We ran HSE06 on Lu2Ge2O7 (P41212) and found that its calculated smallest direct band-gap energy Eg,dir is 5.65 eV, its bandgap calculated with spin–orbit coupling (SOC) is 5.64 eV and its calculated minimum vertical band gap in the presence of SOC is 5.64 eV.
We ran HSE06 on Na3FeO4 (P2/c) and found that its calculated smallest direct band-gap energy Eg,dir is 2.52 eV.